Calculated properties

We ran PBE0-D3(BJ)//ωB97X-D3(BJ) on gaseous Cu(thd)2 (name: bis(2,2,6,6-tetramethyl-3,5-heptanedionato)copper) (remark: not checked against measurements) and found that its vertical ionization energy is 7.61 eV, its vertical electron affinity is 0.34 eV, its adiabatic electron affinity is 1.19 eV and its anion vertical detachment energy is 2.32 eV. We ran CCSD(T)//ωB97X-D3(BJ) on gaseous MnI(CO)3 (name: tricarbonyliodomanganese) (remark: not checked against measurements; a ground state's spin is unsure) and found that its vertical ionization energy is 9.08 eV. We ran CCSD(T)//ωB97X-D3(BJ) on gaseous GeMe3(O2CH) (name: (formato)trimethylgermane) (remark: not checked against measurements) and found that its vertical ionization energy is 10.43 eV and its adiabatic ionization energy is 9.23 eV. When gaseous Sn(MeCp)2 (name: bis(methylcyclopentadienyl)tin) is calculated with r2SCAN-D4//ωB97X-D3(BJ) (remark: not checked against measurements), the vertical ionization energy is 7.25 eV, the adiabatic ionization energy (the cation is rearranged) is 6.87 eV, the adiabatic electron affinity (the anion is rearranged) is 0.44 eV and the anion vertical detachment energy (the anion is rearranged) is 1.43 eV. We ran CCSD(T)//ωB97X-D3(BJ) on gaseous SbMe2(OSiMe3) (name: dimethyl(trimethylsiloxo)antimony) (remark: not checked against measurements) and found that its vertical ionization energy is 8.55 eV and its adiabatic ionization energy is 8.05 eV. When gaseous GeCl2(OiPr) (name: dichloro(isopropoxo)germanium) is calculated with CCSD(T)//ωB97X-D3(BJ) (remark: not checked against measurements), the vertical ionization energy is 8.89 eV, the vertical electron affinity is 2.48 eV, the adiabatic electron affinity is 3.56 eV and the anion vertical detachment energy is 4.44 eV. When gaseous V(O)Et3 (name: triethyloxovanadium) is calculated with B2GP-PLYP-D3(BJ)//ωB97X-D3(BJ) (remark: not checked against measurements; spin-contaminated), the vertical ionization energy is 9.54 eV. We ran PBE0-D3(BJ)//ωB97X-D3(BJ) on gaseous WOCl4(thf) (name: tetrachlorooxo(tetrahydrofuran)tungsten) (remark: not checked against measurements) and found that its vertical ionization energy is 10.06 eV, its adiabatic ionization energy is 9.39 eV, its vertical electron affinity is 2.89 eV, its adiabatic electron affinity is 3.14 eV and its anion vertical detachment energy is 3.36 eV. We ran r2SCAN-D4//ωB97X-D3(BJ) on gaseous MnCp(CO)(NCMe) (name: (acetonitrile)(carbonyl)(cyclopentadienyl)manganese) (remark: not checked against measurements; a ground state's spin is unsure; this method's vertical and adiabatic electronic energies are in an impossible order, so at least one is poor) and found that its vertical ionization energy is 6.05 eV and its adiabatic ionization energy is 6.08 eV.